compound; space group; case; lab value; functional; remark; result
Al2As2In3Sb3; Imm2, no. 44; -; -; HSE06; doubtful: the step to a band edge, which was taken from another method's bands, may not hold here; "computed largest gap near EF 0.531 eV; computed energy gap between occupied and unoccupied states 0.531 eV"
γ-CuI; -; -; a = 6.058 Å (γ, zinc blende, 298 K), density = 5.71 g/cm³ (marshite, X-ray density); PBEsol; -; "lattice parameter along the a axis 5.943 Å; density ρ 6.027 g/cm^3; mean distance to the closest neighbouring atom 2.573 Å; mean I–neighbor distance (4 nearest neighbors) 2.573 Å"
S3SiZn; Cc, no. 9; -; -; PBEsol; -; mean atomic volume 20.3 A^3/atom
Au; Im-3m; (111) surface, 7.5 Å film; -; LDA; -; DOS near EF (about ±0.2 eV) 0.311 states/eV per atom
GaInSSe; R3m, no. 160; two-dimensional structure, layer number N = 1; -; PBE0@PBE; -; computed lowest direct band-gap energy E_dir 2.941 eV
HfNbS4; P-3m1; -; -; optB88-vdW; -; DOS near EF (about ±0.4 eV) 0.339 states/eV per atom
Hf3Se8Sn; P-3m1, no. 164; two-dimensional structure, layer number N = 1; -; PBE+D3(BJ); -; "mean distance to the closest neighbouring atom 2.686 Å; thickness d from the bottommost to the topmost atom 3.197 Å; lattice parameter along the a axis 7.530 Å"
Sb2Se3; Pnma, no. 62; two-dimensional structure, N = 4 layers; bulk Sb2Se3 (orthorhombic, Pnma): smallest direct gap = 1.17 eV (298 K); HSE06; -; computed lowest direct band-gap energy E_dir 1.319 eV
GaInSe2; P3m1, no. 156; iron substitutional on gallium (site 1 of 2), site fraction 1/8; -; r2SCAN+D3(BJ); -; "lattice parameter along the a axis 3.895 Å; c 16.33 Å; mean distance between the dopant and its 4 nearest neighbours 2.490 Å; relative change in volume per atom -0.307 %"
KPbP; Imma; -; -; r²SCAN; -; mean atomic volume 27.9 A^3/atom
Mn2NiPd; I4/mmm, no. 139; -; -; PET-OMat-S (machine-learned potential); not the ground state; incompressibility 135 GPa
GeO4Si(001); P2_1, no. 4; 21.1 Å thick film; -; revPBE+D3(BJ); doubtful: it includes the strain energy of another functional's geometry; specific surface energy 1.54 J m-2
Bi2O2Se(101); I4/mmm, no. 139; 3.7 Å thick film; -; PBEsol+D3; -; computed lowest direct band-gap energy E_dir 1.864 eV
AlCu; P-6m2, no. 187; neutral boron in an interstitial position, supercell of 36 atoms, under copper-rich conditions; -; vdW-DF-C09; doubtful: it includes the strain energy of another functional's geometry; energy of formation 1.53 eV
BaS3Ta(10-10); P6_3/mmc, no. 194; 17.6 Å thick film; -; PBEsol; -; specific surface energy 0.29 J m-2
LuNbO4; P2/c, no. 13; -; -; HSE06@PBE; -; "computed largest gap near EF 5.470 eV; computed energy gap between occupied and unoccupied states 5.470 eV"